Simulation summary

compound	symmetry	system	method	remark	result
4H-SiC	P63mc	Ru on Si's site, 4H polytype, charge 0, on the Si site with 4 C at 1.89 to 1.90 Å, atom: C with 3 Si at 1.88 Å and 1 Ru at 1.98 Å, 2.0 Å from the defect	HSE06 ΔSCF on r2SCAN geometries	such values missed their lab check	core-level C 1s binding-energy shift (relative to the same site in the perfect crystal) 0.03 eV; core-level C 1s binding-energy shift (relative to the mean over C's sites in the perfect crystal) 0.05 eV
fluorinated α-Al2O3(0001), with 15.3 F per nm²	-	reaction Al(NMe2)* + 2 F* → Al vacancy + AlF2(NMe2)(g) at a top Al atom (originally bonded to 3 O and 3 F), 1.37 nm² cell	HSE06-D3(BJ)//r2SCAN+rVV10	not checked against measurements	desorption energy of the etch product 3.61 eV
dissociative attachment of a free electron to COF<sub>2</sub> (gas phase, products CF<sub>2</sub>⁻ and O)	-	-	CCSD(T)//ωB97X-D3(BJ)	not checked against measurements	thermochemical threshold energy at 0 K 6.56 eV
clean NiSi(010) (Pnma setting, b the shortest axis)	-	Si atom (in ClSi; bonded to Cl, and to Ni and 2 Si of the surface) of reacted SiCl2 (split into ClSi (on Ni and Si) and Cl (on Si)), surface coverage 0.89 nm⁻²	PBEsol ΔSCF on r2SCAN+rVV10 geometries	its lab check passed, but had no case like this; the thin slab distorts; the surface is metastable, as it has a lower form; other products may be lower	core-level Si 2p3/2 binding energy (from the Fermi level, calibrated to one measured line) 99.90 eV; core-level Si 2p3/2 binding-energy shift (relative to the substrate's own line) 0.14 eV
Hf-O cleavage reaction in the wet etch of Hf silicate by aqueous OH⁻ (model cluster Hf(OH)<sub>3</sub>-OSi(OH)<sub>3</sub>)	-	3 additional explicit water molecules, 1 M etchant, hydrolysis	ωB97M-V/C-PCM//B3LYP-D4	this method missed its lab check; includes the metal's uptake of water; the metal may hold too few waters; forms with a further bridge, which can be much lower, were left out	Gibbs energy of the reactant complex relative to the separated reactants (25 °C) -124.9 kJ/mol; Gibbs energy of the transition state relative to the separated reactants (Hf-O breaks, 25 °C) -60.9 kJ/mol; Gibbs energy of the product complex relative to the separated reactants (25 °C) -100.6 kJ/mol
Si(100) 2×1 with both atoms of every dimer bearing one F	-	etch step (*Ge)2SiF2 → the surface without it + SiF2(g) (SiF2 leaving; once the site has reacted with 1 F2; Ge in place of three of the site's Si neighbours), 1.18 nm² slab cell	HSE06-D3(BJ)//r2SCAN+rVV10	r2SCAN+rVV10 missed its lab check on barriers; a lower path may exist; no saddle was found	activation barrier 2.97 eV; overall barrier (largest rise from any state to a later one, desorption included) 2.97 eV
the reaction BBB* → B2* + B* on Rh(111)	-	-	harmonic transition-state theory on rev-vdW-DF2	this method missed its lab check on barriers	log10 of the forward rate constant in s⁻¹ (200 °C) 6.7; log10 of the forward rate constant in s⁻¹ (300 °C) 7.8; log10 of the forward rate constant in s⁻¹ (400 °C) 8.6; log10 of the backward rate constant in s⁻¹ (300 °C, per site at unit coverages) 8.4
Cu adatom (single) on Cu(100), top layer Cu_3Cr in composition	-	-	transition-state theory on PBEsol	not checked against measurements; the added element's arrangement is assumed; the prefactor is assumed, and may be tenfold off	rate per path of exchange with a surface atom (25 °C) 0.012 s⁻¹; rate per path of exchange with a surface atom (100 °C) 9.8 s⁻¹; rate per path of exchange with a surface atom (250 °C) 21000 s⁻¹; rate per path of exchange with a surface atom (400 °C) 1.5e+06 s⁻¹
perovskite cell of 8 SrTiO<sub>3</sub> units with 7 of its titanium atoms replaced by zirconium	-	one quasi-random supercell, stress: none, space group: P-1, pseudocubic axes: a ≤ b ≤ c	DFT-LDA	the same calculation in r2SCAN+rVV10 missed its lab check; omits the quantum motion that keeps real SrTiO3 non-polar	soft-mode frequency along a 91 cm-1; soft-mode frequency along b 91 cm-1; soft-mode frequency along c 96 cm-1; soft-mode share of the ionic permittivity along a 0.14; soft-mode share of the ionic permittivity along b 0.25; soft-mode share of the ionic permittivity along c 0.17
gaseous Al(vinyl)Cl	-	name: chloro(vinyl)aluminium	B2GP-PLYP-D3(BJ)//ωB97X-D3(BJ)	not checked against measurements	vertical ionization energy 7.84 eV; adiabatic ionization energy 6.94 eV; vertical electron affinity 1.08 eV; adiabatic electron affinity 1.59 eV; anion vertical detachment energy 1.99 eV
Y/Ta-codoped Hf<sub>0.5</sub>Zr<sub>0.5</sub>O<sub>2</sub> in the antipolar Pbca phase, 6.25 cation% Y and 6.25 cation% Ta	-	zero external stress, random alloy modelled by one Hf<sub>14</sub>Zr<sub>14</sub>Y<sub>2</sub>Ta<sub>2</sub>O<sub>64</sub> SQS	HSE06 on r2SCAN+rVV10 geometries	not checked against measurements	energy relative to the polar Pca21 phase -10.3 meV per formula unit
amorphous InGaZnO4 (cooled at 270 K/ps)	-	O atom (bonded to 3 In and 1 Ga at 1.91 to 2.27 Å), defect-free, quenched sample 6	r2SCAN with semicore states	such values missed their lab check; a learned potential made the glass; the sign means little, as η is near 1	quadrupole coupling C_Q of ¹⁷O -2.71 MHz